Calculated properties

## GaGeSb (Imma)
r²SCAN+rVV10 results
net magnetic moment: 0.00 μB per atom

## Sc2BiS (R-3m)
r²SCAN results
bulk modulus: 80 GPa

## SmPtGeBr7 (C2/m)
r²SCAN+rVV10 results
volume: 30.1 Å³ per atom

## MnCo2Ir (P4/mmm)
r²SCAN results
net magnetic moment: 1.49 μB per atom

## Ba3RhSe5 (P2_1/m)
r²SCAN results
net magnetic moment: 0.00 μB per atom

## ZnGaAsPo (P6_3mc)
r²SCAN results
net magnetic moment: 0.00 μB per atom

## paramelaconite (Cu4O3)
r²SCAN+U results
net magnetic moment: 0.00 μB per atom

## Mo3O5 (Pnnm), no spin
r²SCAN results
formation energy: -1.87 eV per atom

## BiSb2S5 (C2/m)
HSE06+D3 results
volume: 23.3 Å³ per atom

## molybdenum trisulphide (MoS3) (R-3)
rev-vdW-DF2 results
formation energy: -0.35 eV per atom
experiment: MoS3 (phase not stated): formation enthalpy = -61.2 kcal/mol, or -0.663 eV/atom (298 K)

## Nb3Mn3C (Fd-3m), non-spin-polarized
r²SCAN results
formation energy: -0.10 eV per atom

## Zr2PON (P-3m1)
r²SCAN+rVV10 results
net magnetic moment: 0.00 μB per atom

## Cu5C2S (P1)
r²SCAN results
density: 6.21 g/cm³
energy above competing phases: 62 meV/atom
cohesive energy: 4.73 eV/atom
states at Fermi level: 0.18 per eV per atom

## FePd2 (Pnma)
r²SCAN results
volume: 14.3 Å³ per atom

## Sr4N2S (Pnma)
r²SCAN results
theoretical band gap: 1.70 eV

## Y6Al2O (Fm-3m)
r²SCAN results
net magnetic moment: 0.00 μB per atom

## WRe2Fe8Be4Si (P4/mmm)
r²SCAN results
density: 9.81 g/cm³
energy above competing phases: 257 meV/atom
cohesive energy: 4.98 eV/atom
states at Fermi level: 0.59 per eV per atom

## silicon(II) oxide (SiO) (R-3)
r²SCAN results
volume: 14.9 Å³ per atom

## TiV3N4 (Cmmm), non-spin-polarized
r²SCAN results
volume: 8.8 Å³ per atom

## CsK4BaMg8Ga8(NO)F48·2H2O (P1)
r²SCAN results
shear modulus: 34 GPa
Young's modulus: 84 GPa

## Nb4Fe7Si (P-3m1), double counting: fixed, bands: r2scan, kelvin: 600
r²SCAN+DMFT at 600 K with a fixed double counting, paramagnetic results
paramagnet's gap by DMFT: 0.0 eV
paramagnet's largest lasting local moment along one axis by DMFT: 0.75 μB
largest instantaneous local moment along one axis by DMFT: 1.92 μB

## Cu3AsP (P-3m1)
r²SCAN+rVV10 results
formation energy: -0.04 eV per atom

## BaFe6As4O20 (Pm)
r²SCAN+U results
remark: the magnetic order is undecided
net magnetic moment: 0.32 μB per atom

## InSbSe3 (C2/m)
r²SCAN+rVV10 results
formation energy: -0.49 eV per atom